Computed values

compound & symmetry & system & method & remark & result \\
\hline
hexagonal cadmium selenide & - & substitutional Mo impurity at the Cd site (MoCd) & r2SCAN+rVV10 with HSE06 band edges & a further charge may be stable & highest stable charge state 2 e; lowest thermodynamically stable charge state 0.00 e \\
Hf adsorbed on free-standing monolayer 1T-HfSe2 & - & - & dielectric-dependent range-separated hybrid r2SCAN & a further charge may be stable; a charge is only barely stable & most positive stable charge state 2 e; minimum stable charge state -2 e \\
zinc orthostannate (Zn2SnO4) & P4122 & substitutional Bi impurity at the Zn site (BiZn), Wyckoff position 4c, coordinated by 4 O at an average distance of 1.99 Å & r2SCAN with HSE06 band edges & a further charge may be stable; a charge may not be stable; the carriers may be the host's own & highest stable charge state 3 e \\
cristobalite-like germanium diselenide & I-42d & substitutional Y impurity at the Ge site (YGe) & HSE06 & not checked against measurements & highest stable charge state 1 e; lowest thermodynamically stable charge state -1 e \\
ordered GeSe0.75S0.25 & P-1 & substitutional Cl impurity at the S site (ClS), alloy with an ordered atomic arrangement & DD-RSH-CAM & a further charge may be stable; this method missed its lab check & highest stable charge state 1 e; lowest thermodynamically stable charge state 0.00 e \\
indium(III) antimonide (InSb) & - & As in an interstitial position (As(i)) & DD-RSH-CAM & a lower state may be missing; this method missed its lab check & highest stable charge state 1 e; lowest thermodynamically stable charge state 0.00 e \\
alpha-aluminum oxide & - & substitutional Gd impurity at the Al site (GdAl) & HSE06 & the carriers may be the host's own; a charge may not be stable & highest stable charge state 2 e \\
anatase (titania) & - & substitutional F impurity at the O site (FO) & r2SCAN with HSE06 band edges & a further charge may be stable; this method missed its lab check & highest stable charge state 1 e; lowest thermodynamically stable charge state 0.00 e \\
zinc(II) oxide (ZnO) & - & substitutional Si impurity at the Zn site (SiZn) & DD-RSH-CAM & a further charge may be stable & highest stable charge state 2 e; lowest thermodynamically stable charge state 0.00 e \\
aluminum nitride (AlN) & - & substitutional Re impurity at the Al site (ReAl) & DD-RSH-CAM & - & highest stable charge state 4 e \\
yttrium aluminum nitride (YAl3N4) & Cm & substitutional Ta impurity at the Y site (TaY), alloy with an ordered atomic arrangement & HSE06 & - & highest stable charge state 2 e; lowest thermodynamically stable charge state 0.00 e \\
1T-hafnium disulphide & P-3m1 & H in an interstitial position (H(i)) & HSE06 & - & highest stable charge state 1 e; lowest thermodynamically stable charge state -1 e \\
FeSi-type ruthenium monosilicide & P213 & substitutional P impurity at the Si site (PSi) & DD-RSH-CAM & a further charge may be stable; this method missed its lab check & highest stable charge state 1 e; lowest thermodynamically stable charge state 0.00 e \\
CuAu-ordered Ga0.5Al0.5As & P-4m2 & substitutional Ge impurity at the Al site (GeAl), alloy with an ordered atomic arrangement & r2SCAN with HSE06 band edges & a further charge may be stable; this method missed its lab check & highest stable charge state 1 e; lowest thermodynamically stable charge state 0.00 e \\
rutile magnesium fluoride & P42/mnm & As in an interstitial position (As(i)) & HSE06 & a lower state may be missing; the carriers may be the host's own; a charge may not be stable; this method missed its lab check & highest stable charge state 5 e \\
ordered In0.125Al0.875N & Cm & O in an interstitial position (O(i)), alloy with an ordered atomic arrangement & r2SCAN with HSE06 band edges & a lower state may be missing; a further charge may be stable & highest stable charge state 1 e; lowest thermodynamically stable charge state -2 e \\